Crystal  System  Method  Remark  ¹⁷O quadrupolar coupling constant C_Q [MHz]  Asymmetry parameter η of the electric field gradient tensor
amorphous InGaZnO4 cooled from the melt at 3 K/ps  O atom (bonded to 1 Ga and 3 Zn; 2.94 Å from the defect) at interstitial H (charge -1; as H on metal; nearest metals Zn at 1.8 Å, Zn at 2.0 Å, Ga at 2.0 Å, Ga at 2.8 Å and Zn at 3.1 Å)  r2SCAN  such values missed their lab check; a learned potential made the glass; usually not the lowest form at this charge  -3.12  0.17